First-principles data

At the DFT-r2SCAN level, Ti2MnIr in Fm-3m, #225 shows an unscreened plasma frequency of 3.15 eV, an rms Fermi velocity ⟨v_F²⟩^(1/2) of 5.06 ×10⁵ m/s and a λ × ρ0 of 27.3 ×10⁻¹⁶ Ω m².

According to r²SCAN+rVV10, SrGa2Te4 in Cccm, #66 has a barycentre of the filled part of the Te 5p band referenced to the valence band edge Ev of -1.92 eV.

At the r²SCAN+rVV10 level, Rb4Ag2BiSb in Amm2, #38 shows a Rb 4p orbital occupancy per atom of 6.0, a barycentre of the filled part of the Rb 4p band referenced to the valence band edge Ev of -11.96 eV, an Ag 4d orbital occupancy per atom of 9.9, a barycentre of the filled part of the Ag 4d band referenced to the valence band edge Ev of -3.82 eV, a Bi 6s orbital occupancy per atom of 1.8 and a barycentre of the filled part of the Bi 6s band referenced to the valence band edge Ev of -9.64 eV.

According to r²SCAN+rVV10, RbGdSeS in R3m has an energy above hull (E_hull) of 4 meV per atom, a cohesion energy of 4.79 eV per atom and a density of 5.04 g/cm^3.

At the DFT-r2SCAN level, KEu(SO4)2 in P-3m1, #164 shows a conduction-band effective mass of 8.00 m_0.

According to DFT-r2SCAN, CaPd2Au3 in P6/mmm, #191 has a maximum ρλ over the transport axes of 17.3 ×10⁻¹⁶ Ω m².

According to DFT-r2SCAN, MoCrNi2 in I4/mmm, #139 has a 400–700 nm absorption cross section per volume of a sphere in water in the small-particle limit of 8.5 μm²/μm³ and a 700–1350 nm absorption cross section per volume of a sphere in water in the small-particle limit of 3.1 μm²/μm³.

According to r²SCAN+U, CaMg30MnO32 in P4/mmm, #123 has a me* (DOS) of 0.24 m_0, a 300 K effective density of conduction-band states NC of 2.9e+18 cm^-3, an energy distance to the next-lowest conduction band with the same spin orientation of 0.97 eV, a spin splitting between the conduction band edges of 0.08 eV, an effective mass of holes of 36 m_0 and a density of states effective mass of holes of 7.9 m_0.